Computed values

K$_{4}$P$_{21}$I (#63) was studied in r2SCAN+rVV10, where its number of 3p electrons per potassium atom in filled states equals 6.0, its centre of gravity of the occupied K 3p states with respect to the top of the valence band equals -13.84 eV, its number of 3p electrons per phosphorus atom in filled states equals 3.4, its number of 5p electrons per iodine atom in filled states equals 5.7 and its centre of gravity of the occupied I 5p states with respect to the top of the valence band equals -1.90 eV.